{"compound": "(110)-oriented Cu2ScO4 surface", "space_group": "I41/a", "system": "O-terminated, with Sc beneath", "method": "r²SCAN", "work function [eV]": 5.86}
{"compound": "(010)-oriented Cu2CdSnSe3S surface", "space_group": "Cm", "system": "CdSnSeS-terminated, with Cu2Se2 beneath", "method": "r²SCAN", "work function [eV]": 5.17}
{"compound": "(001)-oriented Mg2Au3Zn surface", "space_group": "P4/mmm", "system": "terminated by a half layer of Zn, with Au beneath", "method": "r²SCAN", "work function [eV]": 4.16}
{"compound": "(100)-oriented K2SnBi surface", "space_group": "Pbcm", "system": "Sn-terminated, with K beneath", "method": "r2SCAN+rVV10", "work function [eV]": 2.46}
{"compound": "B2 RuGa", "space_group": "Pm-3m", "system": "(100) surface, ending in Ga over Ru", "method": "r²SCAN", "work function [eV]": 3.31}
{"compound": "(111)-oriented Ti3InN surface", "space_group": "Pm-3m", "system": "Ti3In-terminated, with N beneath", "method": "r²SCAN", "work function [eV]": 4.24}
{"compound": "(0001)-oriented BaAu2 surface", "space_group": "P6/mmm", "system": "terminated by a half layer of Au, with Ba beneath", "method": "r²SCAN", "work function [eV]": 4.14}
{"compound": "(101)-oriented La2BiN surface", "space_group": "P4/nmm", "system": "La-terminated, with N beneath", "method": "r2SCAN+rVV10", "work function [eV]": 1.80}
{"compound": "(100)-oriented FeCo3Al2 surface", "space_group": "P4/mmm", "system": "terminated by 3 Co, with FeAl2 beneath", "method": "r²SCAN", "work function [eV]": 4.19}
{"compound": "(001)-oriented Sc2RuInC surface", "space_group": "P4/mmm", "system": "Sc2C-terminated, with RuIn beneath", "method": "r²SCAN", "work function [eV]": 3.74}
{"compound": "(110)-oriented stannite-type Cu2ZnSnSe4 surface", "system": "Cu2Se2-terminated, with ZnSnSe2 beneath", "method": "r²SCAN", "work function [eV]": 5.53}
{"compound": "(111)-oriented SrIn surface", "space_group": "Fdd2", "system": "terminated by a half layer of In, with Sr and In beneath", "method": "r²SCAN", "work function [eV]": 2.84}
{"compound": "(111)-oriented Cr3Co surface", "space_group": "Pm-3n", "system": "terminated by 3 Cr, with Co beneath", "method": "r²SCAN", "work function [eV]": 3.90}
{"compound": "(001)-oriented CaPt2Al2 surface", "space_group": "I4/mmm", "system": "Ca-terminated, with Pt beneath", "method": "r²SCAN", "work function [eV]": 2.43}
{"compound": "(100)-oriented La2Rh3Al9 surface", "space_group": "Cmcm", "system": "LaRhAl2-terminated, with Al beneath", "method": "r²SCAN", "work function [eV]": 3.58}
{"compound": "CaIr3Si7", "space_group": "R-3c", "system": "(11-23) surface, ending in Si over Ca", "method": "r²SCAN", "work function [eV]": 3.91}
{"compound": "Sc2Mg2PtAuZn2", "space_group": "P-4m2", "system": "(112) surface, ending in Sc2Mg2PtAuZn2 over Sc2Mg2PtAuZn2", "method": "r²SCAN", "work function [eV]": 3.86}
{"compound": "TiRuRhGa", "space_group": "F-43m", "system": "(111) surface, ending in Ga over Ru", "method": "r²SCAN", "work function [eV]": 4.90}
{"compound": "Sc5IrIn4", "space_group": "P4/mmm", "system": "(100) surface, ending in IrIn4 over 5 Sc", "method": "r²SCAN", "work function [eV]": 4.15}
{"compound": "(110)-oriented SrRh2 surface", "space_group": "Fd-3m", "system": "SrRh-terminated, with Rh beneath", "method": "r²SCAN", "work function [eV]": 2.88}
{"compound": "(001)-oriented Mn3Co surface", "space_group": "Immm", "system": "MnCo-terminated, with 2 Mn beneath", "method": "r²SCAN", "work function [eV]": 4.32}
{"compound": "(001)-oriented TmFe2Si2 surface", "space_group": "I4/mmm", "system": "Si-terminated, with 2 Fe beneath", "method": "r²SCAN", "work function [eV]": 4.62}
{"compound": "(010)-oriented HoPt2Si surface", "space_group": "Pnma", "system": "Pt-terminated, with Pt beneath", "method": "r²SCAN", "work function [eV]": 4.57}
{"compound": "(121)-oriented ordered Mg0.5Zn1.5Ga surface", "space_group": "Immm", "system": "Zn-terminated, with Zn and 2 Ga beneath", "method": "r²SCAN", "work function [eV]": 4.27}